crystal; space group; case; theory; remark; result
ordered Mg0.5Zn0.5Pd; P4/mmm; -; r2SCAN; -; bulk resistivity at room temperature 4 uOhm cm
Ga3N2As; P3m1; +2% biaxial strain parallel to (10-10); r2SCAN; without LO-TO splitting; ω_max(Γ) 630 cm-1
GaAl2P3; Imm2; at 8 GPa; LDA; -; cell volume per atom 19 Å³ per atom
intermetallic La2YTi; Pmmm; using the La2YSc cell parameters; rev-vdW-DF2; doubtful; average band velocity magnitude at EF 2.311 10⁵ m/s